DFT results

Zn4SSeTe2 (R3m), Al substituting for Zn (next to 3 S and 1 Te), 1 in 16 / HSE06 / computed maximum bandgap in the neighbourhood of the Fermi energy 1.027 eV / computed electronic gap between occupied and empty levels 0.000 eV
K2Sn2S5 (C2/c), chlorine substituting for sulfur (ClS) (site 1 of 3), substituted fraction x = 1/20 / HSE06 / ΔE_sub 0.20 eV
ordered Ga0.2Al0.8P0.2As0.8(0 1 0) surface (Cm), slab thickness = 6.0 Å / LDA (remark: doubtful: it includes the strain energy of another functional's geometry) / E_surf 0.97 J/m2
RhNi4Cu4 (I4/mmm), (001) surface, 5.3 Å film / HSE06 / average DOS within approximately ±0.2 eV of the Fermi level 0.159 states/eV per atom / spin polarization ratio near the Fermi energy 13.37 % / maximum site-projected spin moment 0.956 μ_B
Ti5Cu (Cmmm), nickel substituting for copper (NiCu), substituted fraction x = 1/6 / PBEsol / ΔE_sub -0.33 eV
3R beta-CuCNS (R3m), W substituting for Cu, 1 in 8 / PET-OMat-S (machine-learned potential) / ΔE_sub 3.75 eV
chalcopyrite CuBS2, platinum substituting for copper (PtCu), substituted fraction x = 1/8 / r²SCAN / total magnetization of the cell 0.999 μ_B / maximum site-projected spin moment 0.418 μ_B
Mg2PdGa3(10-10) surface (P63/mmc), slab thickness = 13.6 Å / GAM (remark: doubtful: it includes the strain energy of another functional's geometry) / E_surf 0.63 J/m2
SrCaZnN2 (I4mm) / r2SCAN+SOC / atomic volume 17.6 A^3/atom
TaSi2 (tantalum disilicide) (P3212), silver substituting for tantalum (AgTa), substituted fraction x = 1/9 / r²SCAN / ΔE_sub 4.19 eV
CaPdRuGe2 (I-4m2), platinum substituting for palladium (PtPd), substituted fraction x = 1/5 / HSE06 / ΔE_sub -0.35 eV
Ta3Nb2Mo2P7 (P3m1), hafnium substituting for niobium (HfNb) (site 2 of 2), substituted fraction x = 1/6 / PBEsol / average DOS within approximately ±0.4 eV of the Fermi level 0.335 states/eV per atom
Ag2Cu7 (I4/mmm), (110) surface, 3.9 Å film / r²SCAN / average distance from each atom to its closest neighbor 2.450 Å / film thickness (nucleus to nucleus) 2.036 Å / minimum nearest-neighbour distance 2.379 Å
AgCu8Sn3 (C2), neutral silver-on-tin antisite defect (AgSn) (next to 12 Cu), relative to the pure elements, supercell of 48 atoms / PET-MAD-S 1.6 (machine-learned potential) / ΔEf 0.07 eV
Li2BeGe (Imm2) / r²SCAN / Hill shear modulus 57.50 GPa / E_VRH 131.2 GPa / ν_VRH 0.141 / longitudinal sound speed in the polycrystalline material 6.546 km/s / shear sound speed (polycrystalline) 4.232 km/s / Debye temperature derived from elastic moduli 598.1 K
Pt7Ag5 (P2/m) / r²SCAN / average DOS within approximately ±0.4 eV of the Fermi level 0.795 states/eV per atom
Sr2In2Al (C2/m) / r2SCAN+SOC / average DOS within approximately ±0.4 eV of the Fermi level 0.446 states/eV per atom
ordered CaPd2Sn0.5Si1.5 (P-4m2), germanium substituting for silicon (GeSi) (5-fold site), substituted fraction x = 1/12 / PBEsol / average DOS within approximately ±0.4 eV of the Fermi level 0.472 states/eV per atom
NiAg2Zn5(1 0 0) surface (I4/mmm), slab thickness = 6.0 Å / r²SCAN / WF 4.58 eV
VFeP (Pnma) / r²SCAN / atomic volume 11.2 A^3/atom
W2TiMoTe8 (P1), Al substituting for Mo, 1 in 4 / r2SCAN+rVV10 / a-axis length 3.600 Å / b-axis length 6.215 Å / c-axis lattice parameter 14.55 Å / average distance from the dopant site to its 6 nearest neighbors 2.800 Å / ΔV_atom/V_atom 0.748 %
Y2Co2Zn (Immm), platinum substituting for cobalt (PtCo), substituted fraction x = 1/12 / r²SCAN / a-axis length 4.201 Å / b-axis length 5.332 Å / c-axis lattice parameter 8.280 Å / avg. dopant–NN distance 2.555 Å / ΔV_atom/V_atom 2.684 %
W2RuNi, film, in (100) orientation,, thickness ≈ 8 Å, indexed as {110} in the underlying tetragonal cell / vdW-DF3-opt2 / average DOS within approximately ±0.2 eV of the Fermi level 0.826 states/eV per atom
Ca4TiN4 (P-1), tantalum substituting for titanium (TaTi), substituted fraction x = 1/4 / PBEsol / ΔE_sub 0.66 eV
Cd6S5Se (C222), neutral missing cadmium atom (VCd) (next to 4 S), relative to the pure elements, supercell of 24 atoms / PET-OMat-S (machine-learned potential) / ΔEf 3.94 eV
Cu3Pd3In2SnSb (Pm) / MACE-MPA-0 (machine-learned potential) / atomic volume 18.5 A^3/atom
La2ScZrAs4 (P2/m), neutral missing zirconium atom (VZr), calculated in a cell of 32 atoms / r²SCAN / average outward displacement of the defect's nearest neighbors 0.088 Å / largest host-atom relaxation distance 0.102 Å
Na2Li2NpO5 (Cm) / HISS / atomic volume 11.5 A^3/atom
Mg2PdAl(0001) surface (P63/mmc), slab thickness = 8.6 Å / PET-MAD-S 1.6 (machine-learned potential) / E_surf 0.92 J/m2
Cr3Si-type Nb3Si, nickel substituting for niobium (NiNb), substituted fraction x = 1/24 / SCAN+rVV10 / ΔE_sub 0.02 eV
Na2Tl3Br5(1 0 0) surface (C2/m), slab thickness = 12.7 Å / GAM (remark: doubtful: it includes the strain energy of another functional's geometry) / E_surf 0.19 J/m2
RuPt4Cu2Al (P4/mmm), neutral missing copper atom (VCu) (next to 8 Pt and 4 Ru), relative to the pure elements, supercell of 32 atoms / SOGGA (remark: doubtful: it includes the strain energy of another functional's geometry) / ΔEf 1.83 eV